Simulation summary

crystal & method & remark & migration barrier of the pair of substitutional In and a vacancy on Ru sites (along [0001]) [eV] & migration barrier of the In interstitial or interstitialcy (along [0001]) [eV] \\
\hline
In diffusion along the Σ7 (21-30)[0001] symmetric tilt grain boundary in hcp Ru & DFT (r2SCAN) & this method missed its lab check & 2.58 & 3.31 \\